Simulation summary

| compound | space group | functional | ε<sub>elec</sub> from r2SCAN |
|---|---|---|---|
| Al<sub>5</sub>BeC<sub>2</sub>N<sub>3</sub> | R3m, #160 | DFT-r2SCAN | 5.21 |